DFT results

(11-20) rhombohedral HgGaSbTe surface in R3m, rhombohedral, d_slab = 11.1 Å by hybrid DFT (HSE06) -> ionization potential 5.15 eV